formula & space group & case & functional & remark & result \\
\hline
monoclinic hafnium(IV) oxide & - & point defect As$_\text{O}$, on O bonded to 3 Hf at 2.08 Å on average, magnetization 1 μB per cell at charge +2 and 0 μB per cell at charge +1, not the lowest-energy form at charge +1 & r2SCAN & it has rearranged away from the named sites; one charge is never the lowest (negative U) & mass-weighted displacement ΔQ between the charge states (+2/+1) 2.21 amu^½ Å; largest displacement of an atom between the charge states (+2/+1) 0.16 Å \\
indium gallium zinc oxide (InGaZnO$_{4}$) & P2/m, No. 10 & point defect W$_\text{In}$, cation-ordered structure, In site coordinated by 6 O, average distance 2.19 Å, total magnetic moment 0 μB for q = +3 and 1 μB for q = +2 & HISS & - & mass-weighted displacement ΔQ between the charge states (+3/+2) 6.91 amu^½ Å; largest displacement of an atom between the charge states (+3/+2) 0.48 Å \\
alpha-Al2O3 & R-3c & interstitial Au, net spin 0 μB at charge +3 and 1 μB at charge +2, in a metastable form at charge +2 & HSE06 & the same atoms are lower as another defect & mass-weighted displacement ΔQ between the charge states (+3/+2) 2.16 amu^½ Å; largest displacement of an atom between the charge states (+3/+2) 0.19 Å \\
β-trisilicon tetranitride & - & point defect Se$_\text{N}$, on N bonded to 3 Si at 1.73 Å on average, magnetization 0 μB per cell at charge +1 and 1 μB per cell at charge 0, not the lowest-energy form at charge +1 & HSE06 & one charge is never the lowest (negative U) & mass-weighted displacement ΔQ between the charge states (+1/0) 5.08 amu^½ Å; largest displacement of an atom between the charge states (+1/0) 0.80 Å \\
diamond cubic Si & Fd-3m & Mn on Si's site, net spin 2 μB at charge +1 and 3 μB at charge 0 & DD-r²SCAN & may be a broken-symmetry spin state & mass-weighted displacement ΔQ between the charge states (+1/0) 1.53 amu^½ Å; largest displacement of an atom between the charge states (+1/0) 0.09 Å \\
4H-carborundum & - & point defect Ca$_\text{Si}$, at a cubic (k) Si lattice site, total spin moment 2 μB in the 0 charge state and 1 μB in the -1 charge state & DD-r²SCAN & the spin is unsure & mass-weighted displacement ΔQ between the charge states (0/-1) 1.11 amu^½ Å; largest displacement of an atom between the charge states (0/-1) 0.11 Å \\
aluminium nitride (AlN) & - & point defect C$_\text{i}$, M$_{tot}$ = 1 μ_B at q = +1, M$_{tot}$ = 2 μ_B at q = 0 & HSE06 & the spin is unsure & mass-weighted displacement ΔQ between the charge states (+1/0) 1.53 amu^½ Å; largest displacement of an atom between the charge states (+1/0) 0.26 Å \\
low quartz (silicon(IV) oxide) & - & nearest-neighbor Vac$_\text{O}$–P$_\text{Si}$ pair, net magnetization 0 μB (q = +3), 1 μB (q = +2), metastable geometry for q = +2 & r2SCAN & it has rearranged away from the named sites; the pair isn't bound at some charges; an unsure charge correction & mass-weighted displacement ΔQ between the charge states (+3/+2) 3.74 amu^½ Å; largest displacement of an atom between the charge states (+3/+2) 0.41 Å \\